First-principles data

- film of CoSi2(111) on ScAl3N4(010) [wurtzite (11-20)]: r2SCAN+rVV10 (remark: this method failed a lab check: work of separation) work of separation 1.93 J/m²
- W(110)/spinel-structured MgGa2O4(001): r2SCAN+rVV10 spacing 2.01 Å